| Crystal | Space group | System | Method | Remark | Result |
|---|---|---|---|---|---|
| initially clean, siloxane-terminated α-quartz SiO2(0001) surface after adsorption of 7.0 HF molecules per nm² | - | simulation cell with a 1.44 nm² cross-section parallel to the surface | r²SCAN+rVV10 | a rebuilt layer, which a real surface needn't reach | shift of the vacuum level from the unmodified surface (against the potential deep in the slab) -0.37 eV |
| gas-phase negative ion formation via e⁻ + Si2H5Cl → Si2H5⁻ + Cl | - | parent molecule: chlorodisilane | B2GP-PLYP-D3(BJ)//ωB97X-D3(BJ) | not checked against measurements | thermochemical threshold energy at 0 K 2.78 eV |
| the gas-phase dissociation CHFCl → CFCl + H | - | - | CCSD(T)//ωB97X-D3(BJ) | not checked against measurements | bond dissociation energy at 0 K 3.17 eV |
| HgMg3 | P63/mmc, #194 | crystal structure from r2SCAN | GGA-PBEsol | - | mean Fermi velocity 8.43 ×10⁵ m/s |
| gas-phase reaction Hf(NEt2)(OMe)3 → Hf(NEt2)(OMe)2 + OMe | - | - | ωB97M(2)//PBE0-D3(BJ) | not checked against measurements | bond dissociation enthalpy at 298 K 487.3 kJ/mol |
| SiCl3* → SiCl2* + Cl* on Ni(111) | - | - | harmonic transition-state theory on RPBE//rev-vdW-DF2 | - | log10 of the forward rate constant in s⁻¹ (200 °C) 11.7; log10 of the forward rate constant in s⁻¹ (300 °C) 11.8; log10 of the forward rate constant in s⁻¹ (400 °C) 11.9; log10 of the backward rate constant in s⁻¹ (300 °C, per site at unit coverages) 6.9 |
| *Hf(NH2)I2 → *Hf(NH2)I + *I on the Hf/N-terminated HfN(100) facet | - | - | RPBE//rev-vdW-DF2 | - | activation barrier from the adsorbed reactant 0.09 eV |
| gaseous ReOCl⁻ | - | doublet, anion of: chlorooxorhenium | ωB97X-D3(BJ) | - | harmonic wavenumber (mode 1 of 4 in ascending order) 16 cm-1; harmonic wavenumber (mode 2 of 4 in ascending order) 25 cm-1; harmonic wavenumber (mode 3 of 4 in ascending order) 325 cm-1; harmonic wavenumber (mode 4 of 4 in ascending order) 1026 cm-1 |
| MoH2Cp2 adsorbed on Mo(110) precovered with 1.7 (Cp) per nm² | - | 1.75 nm² of surface per periodic cell | r²SCAN+rVV10//rev-vdW-DF2 | the same calculation in rev-vdW-DF2 missed its lab check on clean surfaces | adsorption energy (negative if bound) -4.60 eV |
| layered hexagonal (held flat) GaN | - | clamped to the wurtzite phase's (0001) plane at +2% biaxial strain | GGA-PBEsol | the same calculation in HSE06 missed its lab check | theoretical band gap 1.60 eV |
| clean Cu(111) | - | reaction Ru(tmm)(CO)3 → Ru(tmm)(CO)2* + CO* (Ru(tmm)(CO)3 = tricarbonyl(trimethylenemethane)ruthenium) at a full inhibitor layer of pyridine (bound by pyridine → C5H4N* + ½ H2; 4.7 per nm²), less one molecule per cell,, 1.48 nm² slab cell, gas phase at 10 Pa | transition-state theory on r²SCAN+rVV10 | not checked against measurements; an unconfirmed saddle; the inhibitors move aside, over an unknown barrier; the product can fall back, so it assumes a further step that takes 1 s; with estimated vibrations | log10 of the net rate per site in s⁻¹, ignoring competing reactions (150 °C) -21.8; log10 of the net rate per site in s⁻¹, ignoring competing reactions (250 °C) -20.2; log10 of the net rate per site in s⁻¹, ignoring competing reactions (350 °C) -19.0 |
| oxygen vacancy (V_O) in amorphous indium gallium zinc oxide with In:Ga:Zn = 2:1:2 | - | structure 1, 161 atoms per cell, E_F = E_C, μ = ½E(O2) | HSE06 (relaxed in HSE06) | a learned potential made the glass; not checked against measurements | formation energy at the most stable site (charge +2) 1.77 eV; formation energy at the most stable site (charge 0) 2.65 eV |
| the reactant complex of the gas-phase ligand exchange ScCp3 + AlH3 → ScHCp2 + AlH2Cp | - | singlet | ωB97X-D3(BJ) | - | entropy at 298 K and 1 bar relative to the separated reactants -139.7 J/(mol K); total Hirshfeld charge on the first reactant's atoms 0.35 e |
| free-standing (001) slab of monoclinic (P21/c) ZrO2 with 6 cation layers | - | double-sided HF adsorption, 2 per side per 27 Å² cell | one-shot HSE06 on r²SCAN+rVV10 orbitals and geometries | not checked against measurements; sensitive to the arrangement of H | change in ionisation energy from the bare film (from the bulk band edge, mean of both faces) -0.27 eV |
| solid Cu(C7H11N2)2 (C7H11N2 has SMILES CC([NH-])=CC1=NCCC1) | - | molecular crystal, sp. gr. P-1, Z(primitive) = 2 | PBE0-D4//rev-vdW-DF2 | the same calculation in rev-vdW-DF2 missed its lab check on differences between like compounds; melting and decomposition are ignored; this method overstates metal-organics' vapor pressures, on average over tenfold | log10 of the vapor pressure in Pa (25 °C) -3.4; log10 of the vapor pressure in Pa (125 °C) 2.1; log10 of the vapor pressure in Pa (175 °C) 3.9; log10 of the vapor pressure in Pa (225 °C) 5.3; sublimation temperature at a vapor pressure of 1 Torr 400 K |
| amorphous InGaZnO4 of low density (5.53 g/cm³) | - | O atom (bonded to 1 In, 1 Ga and 1 Zn; to 1 In, 1 Ga and 2 Zn without the defect; 3.48 Å from the defect) at interstitial H (charge +1; as a hydroxyl; nearest metals Ga at 2.5 Å, In at 2.7 Å, In at 2.7 Å, In at 2.8 Å and Zn at 3.1 Å) | LAK on r²SCAN geometries | such values missed their lab check; a learned potential made the glass; the sign means little, as η is near 1 | quadrupole coupling C_Q of ¹⁷O 3.38 MHz |
| step in which adsorbed CH2CCH2 and adsorbed O react to give adsorbed CH2CCH and adsorbed OH on Ir(111) | - | - | RPBE//rev-vdW-DF2 | - | activation barrier from the separately adsorbed reactants 1.43 eV |
| amorphous phase of In-Ga-Zn-O with 4:1:1 cation stoichiometry | - | O atom (bonded to 2 In and 1 Ga; 1.96 Å from the defect) at interstitial H (charge -1; as a hydroxyl; nearest metals Zn at 2.5 Å, In at 2.8 Å, In at 2.8 Å, Ga at 3.0 Å and Ga at 3.1 Å) | r²SCAN | such values missed their lab check; a learned potential made the glass; it may ionize in a larger cell; metals trap two of the electrons, and in HSE06 such forms are almost never as stable as charge +1 | quadrupole coupling C_Q of ¹⁷O 3.09 MHz; field-gradient asymmetry η 0.22 |
| the gas-phase dissociative ionization e⁻ + IrCp(C2H4)(CO) → IrCp(CO)⁺ + C2H4 + 2 e⁻ | - | - | r²SCAN-D4//ωB97X-D3(BJ) | not checked against measurements | thermochemical threshold energy at 0 K 9.71 eV |
| bare NiSi(010), in the setting Pnma, whose b is the shortest axis | - | surface Si atom (bonded to 4 Ni, and to Ga of the adsorbate; 0.1 Å above the adsorbate-free surface's top heavy atom) beside reacted GaMe3 (split into CH3Ga (on Ni and Si) and 2 × CH3 (on Si)), coverage 0.89 per nm² | PBEsol ΔSCF on r²SCAN+rVV10 geometries | its lab check passed, but had no case like this; the thin slab distorts; the surface is metastable, as it has a lower form; other products may be lower | core-level Si 2p3/2 binding energy (from the Fermi level, calibrated to one measured line) 99.23 eV; core-level Si 2p3/2 binding-energy shift (relative to the substrate's own line) -0.54 eV |
| clean Ru(0001) | - | isopropoxodimethylaluminium adsorbed on a full inhibitor layer of acetylacetone (enol) (bound by Hacac → C5H7O2* + ½ H2; 2.5 per nm²), 1.57 nm² slab cell, gas phase at 10 Pa | transition-state theory on r²SCAN+rVV10 | not checked against measurements; with estimated vibrations | log10 of the equilibrium fractional coverage by the intact molecule, ignoring reactions (250 °C) -0.5 |
| amorphous In-Ga-Zn oxide (In:Ga:Zn = 3:1:1) | - | O atom (bonded to 3 In and 1 Zn; 2.84 Å from the defect) at an O vacancy holding two H (charge 0; as two H on metals; the missing O was bonded to 3 In and 1 Ga; nearest metals Ga at 1.8 Å, In at 2.3 Å, In at 2.7 Å, In at 2.7 Å and In at 3.4 Å) | LAK on r²SCAN geometries | such values missed their lab check; a learned potential made the glass; the sign means little, as η is near 1 | quadrupole coupling C_Q of ¹⁷O 1.81 MHz |
| aqueous cleavage of the Si-N bond of Si(NH2)3-NHSiH3 (a cluster model of silicon nitride) by water (helped by acetic acid) | - | 3 added explicit waters, c(etchant) = 1 mol/L, along the associative path | ωB97M-V/C-PCM//B3LYP-D4 | this method missed its lab check | Gibbs energy of the fourth transition state relative to the separated reactants (Si-N breaks, 25 °C) 11.2 kJ/mol; Gibbs energy of the product complex relative to the separated reactants (25 °C) -85.3 kJ/mol |
| TiN (100), bare | - | H2O adsorbed on a full inhibitor layer of ethanol (bound by EtOH → C2H5O* + ½ H2; 6.7 per nm²), 1.78 nm² slab cell, gas phase at 10 Pa | transition-state theory on rev-vdW-DF2//r²SCAN+rVV10 | r2SCAN+rVV10 missed its lab check on layers' densities and losses; the reference surface relaxed to a lower form | log10 of the equilibrium fractional coverage by the intact molecule, ignoring reactions (250 °C) -4.5 |
| *CH3CCH → *CH3CC + *H on t-MoSi2(112) (tetragonal phase, Si-terminated) | - | - | harmonic transition-state theory on optB88-vdW//rev-vdW-DF2 | the same calculation in rev-vdW-DF2 missed its lab check on barriers | log10 of the forward rate constant in s⁻¹ (200 °C) 4.1; log10 of the forward rate constant in s⁻¹ (300 °C) 5.7; log10 of the forward rate constant in s⁻¹ (400 °C) 6.9; log10 of the reaction probability per collision from the gas (300 °C) 0.0 |
| zinc-blende BP | F-43m | interstitial Mo | HSE | a lower state may be missing; this method missed its lab check | lowest stable charge 0.00 e |
| the aqueous equilibrium [Fe(H2O)6]³⁺ ⇌ [Fe(OH)(H2O)5]²⁺ + H⁺ | - | - | r²SCAN-D4/SMD//B3LYP-D4 with no outer waters and a literature proton hydration energy | the same calculation in ωB97M-V/SMD missed its lab check; the method's mean absolute error on like measurements is 4.0 log units | pKa at 25 °C -8.7 |
| freestanding Hf0.5Zr0.5O2 membrane with (001) faces and 2 cation layers, derived from the polar oIII polymorph (Pca2_1) | - | c as the polar axis, Hf and Zr alternating plane by plane, 26 Å² slab cell with 1 × (F replacing O on its negative face plus F⁻ added on its positive face) | one-shot HSE06 on r²SCAN+rVV10 orbitals and geometries | not checked against measurements; it may have no barrier to the lower form; rough, as the bare film leaves this phase; only metastable | energy change from the bare film (per pair of charges put on the faces, taking up HF and giving off H2O, negative if favorable) -1.170 eV |
| one Sb atom on free-standing graphene with a divacancy whose 4 rim atoms are alternately substituted by N and O | - | - | RPBE on r²SCAN+rVV10 geometries | the same calculation in r2SCAN+rVV10 missed its lab check | binding energy (at its deepest site, against the free atom, positive if bound) 0.43 eV; energy relative to the free atom (at the transition state for passing through) 2.09 eV; energy relative to an adatom on the pristine sheet (at its deepest site) -0.52 eV; energy relative to an adatom on the pristine sheet (at the transition state for passing through) 2.00 eV |
| cyclo[CH2CH2CH2CHCH]* on Al/Rh-terminated RhAl(110) | - | - | r²SCAN+rVV10//rev-vdW-DF2 | the same calculation in rev-vdW-DF2 missed its lab check | adsorption energy (negative if bound) -1.39 eV; formation energy (against CH4(g) and H2(g)) 4.04 eV |
| gaseous Al(NH3) | - | name: amminealuminium | r²SCAN-D4//ωB97X-D3(BJ) | not checked against measurements; a structure keeps a stray imaginary mode | vertical ionization energy 5.11 eV; adiabatic ionization energy 5.13 eV; adiabatic electron affinity (the anion is in loosely held pieces) 0.25 eV |
| freestanding ZrO2 membrane with (001) faces and 6 cation layers, derived from the polar oIII polymorph (Pca2_1) | - | polar axis ∥ c, 1×2 cell (53 Å²), per cell: 2 OH⁻ added on the (+) face, as many H⁺ on the (−) face, 1 mid-film Zr replaced by Sr, 1 O vacancy | one-shot HSE06 on r²SCAN+rVV10 orbitals and geometries | not checked against measurements | solution energy (taking up rock-salt SrO and giving off monoclinic ZrO2) -0.077 eV per Sr |